First-principles data

Formula & Symmetry & Method & Calculated band gap [eV] \\
\hline
CeAsP$_{4}$ & P2$_{1}$/m & HSE06 & 0.6 \\